Computed values

When the etch reaction ZrF4(s) + 2 HCOOH(g) → ZrF2(HCOO)2(g) + 2 HF(g) of bulk ZrF4 (C2/c) is calculated with ωB97M-V//r2SCAN+rVV10 (remark: only r2SCAN+rVV10 has a lab check's verdict), the overall energy of reaction per atom etched is 2.96 eV.
We ran ωB97M-V//r2SCAN+rVV10 on the reaction Al* + 3 F* + 3 C2H6(g) → Al vacancy + Al(C2H5)3(g) + 3 HF(g) at a top Al atom (originally bonded to 3 O and 3 F) on fluorinated α-Al2O3(0001), with 15.3 F per nm² (1.37 nm² cell) (remark: r2SCAN+rVV10 missed its lab check on which materials etch) and found that its overall energy of reaction per atom etched is 10.75 eV.
We ran HSE06-D3(BJ)//r2SCAN+rVV10 on the reaction Zr* + 4 F* + 3 H(Me2amd)(g) → ZrF(Me2amd)3(g) + 3 HF(g) (Me2amd = N,N'-dimethylacetamidinate) at the added Zr atom (originally bonded to 6 F) on (100) surface of β-ZrF4 with one ZrF4 unit added (surface area of 1.54 nm² per cell) (remark: r2SCAN+rVV10 missed its lab check on which materials etch) and found that its overall energy of reaction per atom etched is 2.93 eV.
We ran RPBE//r2SCAN+rVV10 on the reaction Al* + 3 F* + 2 HNMe2(g) → Al vacancy + AlF(NMe2)2(g) + 2 HF(g) at a top Al atom (originally bonded to 5 F) on AlF3 in amorphous form (surface area of 1.39 nm² per cell) (remark: r2SCAN+rVV10 missed its lab check on which materials etch; one site of one small amorphous model) and found that its overall energy of reaction per atom etched is 4.53 eV.
When the reaction Hf* + 4 F* + H(Me2amd)(g) → Hf vacancy + HfF3(Me2amd)(g) + HF(g) (Me2amd = N,N'-dimethylacetamidinate) at a top Hf atom (originally bonded to 5 F and 1 O) on amorphous HfO2 with 6.7 F per nm² (1.19 nm² cell) is calculated with HSE06-D3(BJ)//r2SCAN+rVV10 (remark: r2SCAN+rVV10 missed its lab check on which materials etch; one patch of a glass that a learned potential made; the surface is metastable, as it has a lower form), the overall energy of reaction per atom etched is 4.12 eV.
We ran rev-vdW-DF2//r2SCAN+rVV10 on the etch reaction LaF3(s) + 3 HCl(g) → LaCl3(g) + 3 HF(g) of bulk LaF3 (P-3c1) (remark: only r2SCAN+rVV10 has a lab check's verdict) and found that its overall energy of reaction per atom etched is 4.27 eV.
We ran ωB97M-V//r2SCAN+rVV10 on the reaction Ga* + 3 F* + HI(g) → Ga vacancy + GaF2I(g) + HF(g) at a top Ga atom (originally bonded to 5 F) on fivefold-coordinated site on GaF3(01-12) (surface area of 2.01 nm² per cell) (remark: r2SCAN+rVV10 missed its lab check on which materials etch) and found that its overall energy of reaction per atom etched is 3.90 eV.